DFT results

According to DFT (PBEsol), the neutral fluorine vacancy (site 2 of 5) in monoclinic Ag3PtF7 in Cm, no. 8 (33-atom supercell) has a net spin magnetisation per cell of 1 μ_B and a maximum spin magnetic moment on a single atom of 0.272 μ_B. According to r2SCAN+D3(BJ), the neutral hydrogen interstitial in trigonal KAgRuF6 in P312, no. 149 (27-atom supercell) has a net spin magnetisation per cell of 5 μ_B and a maximum spin magnetic moment on a single atom of 1.307 μ_B. According to DFT (PBEsol), mercury replacing copper in 2H-ScCuO2 (on 1 of 8 sublattice sites) has a net spin magnetisation per cell of 0.942 μ_B and a maximum spin magnetic moment on a single atom of 0.120 μ_B. At the r2SCAN meta-GGA level, bromine replacing selenium in tetragonal KLi2SbSe4 in I-42m, no. 121 (on 1 of 16 sublattice sites) shows a net spin magnetisation per cell of 0.999 μ_B and a maximum spin magnetic moment on a single atom of 0.186 μ_B.